formula; space group; theory; Sr 4d partial density of states at the Fermi level per eV per Sr atom; Au 5d partial density of states at the Fermi level per eV per Au atom; Sn 5s partial density of states at the Fermi level per eV per Sn atom; Sn 5p partial density of states at the Fermi level per eV per Sn atom
SrAu2Sn2; P21/m; r2SCAN; 0.36; 0.10; 0.071; 0.49